a free-standing (011) film of 8 cation layers cut from polar orthorhombic (Pca21) HfO2, polar axis c, at +1.5% biaxial strain, with 1 × (OH⁻ added on the positive face and H⁺ added on the negative face) per 38 Å² cell
functional: r²SCAN+rVV10
remark: not checked against measurements
average nearest-neighbour bond length in cation plane 1 starting from the polarisation's positive face: 2.080 angstrom
average nearest-neighbour bond length in cation plane 2 starting from the polarisation's positive face: 2.140 angstrom
average nearest-neighbour bond length in cation plane 3 starting from the polarisation's positive face: 2.143 angstrom
average nearest-neighbour bond length in cation plane 4 starting from the polarisation's positive face: 2.140 angstrom
average nearest-neighbour bond length in cation plane 5 starting from the polarisation's positive face: 2.138 angstrom
average nearest-neighbour bond length in cation plane 6 starting from the polarisation's positive face: 2.136 angstrom

a free-standing (100) film of 7 cation layers cut from tetragonal (P42/nmc) ZrO2, indexed on a 3.6 × 3.6 × 5.2 Å cell, bare
functional: r²SCAN+rVV10
remark: not checked against measurements
average bond length in cation layer 1 from the surface (averaged over both surfaces): 2.119 angstrom
average bond length in cation layer 2 from the surface (averaged over both surfaces): 2.157 angstrom
average bond length in cation layer 3 from the surface (averaged over both surfaces): 2.119 angstrom
average bond length in cation layer 4 from the surface (averaged over both surfaces): 2.179 angstrom